First-principles data

Formula, System, Method, Remark, Energy to desorb the etch product [eV]
"fluorinated α-Al2O3(0001), with 10.2 F per nm²", "reaction Al(acac)3* → Al vacancy + Al(acac)3(g) at a top Al atom (originally bonded to 3 F and 3 O), in a rebuilt form of the surface, 1.37 nm² cell", rev-vdW-DF2//r²SCAN+rVV10, "not checked against measurements; a state may be metastable; crowded by its periodic images; the starting site has a lower form; the surface has many rebuilt forms, and lower ones may exist", 4.72
6-fold site of α-AlF3(01-12), "reaction Al* + 3 F* → Al vacancy + AlF3(g) at a top Al atom (originally bonded to 6 F), cell area 1.92 nm²", r²SCAN+rVV10, not checked against measurements, 5.76